Computed values

* sodium copper titanium sulfide Na2CuTiS4 (P-6m2), point defect Ta_Ti, 1 of 4 replaced: PBEsol (remark: doubtful) electronic DOS in a window of about ±0.4 eV centered on the Fermi energy 0.516 states/eV per atom
* Sn2GeSeTe2 (P3m1): PBE C13 20.36 GPa, C33 36.35 GPa, C44 21.84 GPa, ν_H 0.243, longitudinal sound speed in the polycrystalline material 3.126 km/s, transverse sound velocity v_t of the polycrystalline aggregate 1.821 km/s
* La-Mg-In compound LaMg2In9 (P-3m1): PET-OMAD-S (machine-learned potential) average volume per atom 24.7 Å³ per atom
* WMoS2Te2 (P3m1), As substituting for S (next to 3 W), 12.5% As: rVV10 unit-cell edge length a 3.426 Å, cell length c 13.10 Å, average of the 3 shortest interatomic distances from the doping site 2.569 Å, relative variation of the volume per atom 0.449 %
* Cd2AsI (P3m1), sheet, 3 layers: PBE+D3(BJ)+SOC (remark: doubtful: so small a gap may close between the k-points) calculated energy band gap 0.06 eV
* InAl5N6 (P3m1), C substituting for N (site 4 of 6), 16.7% C: HSE06 (remark: doubtful) total spin magnetic moment of the cell 0.122 μ_B, maximum spin magnetic moment on a single atom 0.070 μ_B
* strontium iron antimonide SrFe4Sb12 (Im-3), point defect Ru_Fe, doped with 12.5% ruthenium: PBE total spin magnetic moment of the cell 3.764 μ_B, maximum spin magnetic moment on a single atom 0.704 μ_B
* phenacite-type Ge3N4: PBEsol average volume per atom 12.4 Å³ per atom
* TaVC (P3m1), neutral V-on-Ta antisite, 27-atom cell, from the pure elements: LDA (remark: doubtful: it includes the strain energy of another functional's geometry) defect formation enthalpy ΔH_f 0.45 eV
* PdNiSi2 (P21/m): PET-OMat-S (machine-learned potential) lowest optical phonon frequency at Γ (imaginary shown as negative) 116.1 cm⁻¹
* rocksalt PbSe (Fm-3m), (0 0 1) surface plane, 15.5 Å thick layer: r²SCAN (remark: doubtful: it includes the strain energy of another functional's geometry) surface energy γ 0.24 J/m^2
* Cd2SbTaAs4 (Pmm2), point defect Si_As (next to 2 Cd and 2 Sb), 1 of 16 replaced: PBEsol substitution energy E_sub 0.52 eV
* yttrium bismuth oxide Y2BiO2 (I4/mmm), (1 0 0) surface plane, 7.8 Å thick layer: LDA vacuum work function 3.57 eV
* NbSe2Br2 (P-1), two-dimensional (2D) nanosheet, number of layers: 2: HSE06 calculated energy band gap 1.87 eV
* scandium nickel silicide ScNi2Si2 (I4/mmm), point defect Co_Ni, doped with 25% cobalt: PBE unit-cell edge length a 3.801 Å, cell length c 9.637 Å, average of the 4 shortest interatomic distances from the doping site 2.260 Å, relative variation of the volume per atom -0.590 %
* chalcopyrite CdGeAs2 (I-42d): LDA average volume per atom 24.3 Å³ per atom